DFT results

| Formula | Symmetry | System | Theory | ħω_p (Drude) [eV] |
|---|---|---|---|---|
| LiSrHg2 | Fm-3m | - | r2SCAN, from the optical spectrum | 6.19 |
| NaIrB | P4/nmm | - | r2SCAN, from the optical spectrum | 4.05 |
| BaCdBi2 | I4/mmm | - | r2SCAN+rVV10, from the optical spectrum | 3.65 |
| CaInSn2 | P4/mmm | wavelength: 633, thickness: 10 | PBEsol, from the optical spectrum | 7.45 |
| K3H2 | P-3m1 | - | r2SCAN, from the optical spectrum | 2.16 |
| Mg4Cd2In2Te | I4/mmm | wavelength: 800, thickness: 10 | PBE, from the optical spectrum | 6.05 |
| MgTi4N5 | Immm | - | r2SCAN, from the optical spectrum | 5.09 |
| Sc2PtAu | Fm-3m | - | r2SCAN, from the optical spectrum | 6.17 |
| NaGa4 | I4/mmm | wavelength: 221, thickness: 10 | r2SCAN, from the optical spectrum | 5.62 |
| CaCd3 | Pm-3m | - | r2SCAN, from the optical spectrum | 7.49 |
| KB4N4 | P-6m2 | - | r2SCAN, from the optical spectrum | 2.40 |
| Ca4Ga3Si5 | Pmm2 | wavelength: 555, thickness: 10 | PBEsol, from the optical spectrum | 4.16 |
| SrYS2 | R-3m | wavelength: 633, thickness: 10 | PBEsol, from the optical spectrum | 4.63 |
| LiBa2AgPo4 | P-4m2 | - | r2SCAN, from the optical spectrum | 4.24 |
| Ba2N | R-3m | - | r2SCAN+D3, from the optical spectrum | 2.15 |
| Ba3CdIn2 | P-3m1 | - | r2SCAN, from the optical spectrum | 3.76 |